When Cd on Mg's site in MgO (Fm-3m) (charge +1, spin 1/2, about D2h symmetry, nucleus: O with 6 Mg at 2.07 to 2.12 Å, 2.94 Å from the atom with the most spin, mean of 4 alike) is calculated with HSE06 hybrid DFT, the ¹⁷O isotropic hyperfine coupling constant is -0.61 MHz, the ¹⁷O dipolar hyperfine coupling T (A∥ = a_iso + 2T) is -1.47 MHz, the CQ(¹⁷O) is 0.14 MHz, the EFG asymmetry (Vxx − Vyy)/Vzz is 0.86, the integrated spin magnetization in the atom's Voronoi volume is 0.008 electrons and the p contribution to the site's PAW-sphere spin magnetisation is 0.007 electrons.
When the magnesium–silicon complex (Mg_Hf–Si_Hf) in HfO₂ (Pca2₁, No. 29) (charge -1, spin 1/2, about C1 symmetry, nucleus: O with 1 Mg at 2.03 Å and 2 Hf at 2.04 to 2.11 Å, 2.98 Å from the atom with the most spin) is calculated with PBEsol on HSE06 geometries (remark: this charge is never the stable one; the electron may be partly the host's own), the ¹⁷O isotropic hyperfine coupling constant is -3.87 MHz, the ¹⁷O dipolar hyperfine coupling T (A∥ = a_iso + 2T) is -5.28 MHz, the CQ(¹⁷O) is 1.17 MHz and the integrated spin magnetization in the atom's Voronoi volume is 0.033 electrons.
When the gallium–nitrogen complex (Ga_Zn–N_O) in ZnO (charge +1, spin 1/2, about Cs symmetry, nucleus: O with 4 Zn at 1.97 to 1.99 Å, 3.13 Å from the atom with the most spin, mean of 2 alike) is calculated with r²SCAN on HSE06 geometries (remark: in a test radical the isotropic part was over 25% off the all-electron value), the ¹⁷O isotropic hyperfine coupling constant is -10.0 MHz and the ¹⁷O dipolar hyperfine coupling T (A∥ = a_iso + 2T) is -8.05 MHz.
We ran DD-PBE0 on HSE06 geometries on the fluorine–phosphorus complex (F_O–P_Si) in hafnon (HfSiO₄) (charge +1, spin 1/2, about Cs symmetry, nucleus: O with 1 Si at 1.64 Å and 2 Hf at 2.13 to 2.28 Å, 2.78 Å from the atom with the most spin, mean of 2 alike) (remark: this charge is never the stable one) and found that its ¹⁷O isotropic hyperfine coupling constant is -22.3 MHz, its ¹⁷O dipolar hyperfine coupling T (A∥ = a_iso + 2T) is -8.19 MHz, its CQ(¹⁷O) is -2.73 MHz and its integrated spin magnetization in the atom's Voronoi volume is 0.053 electrons.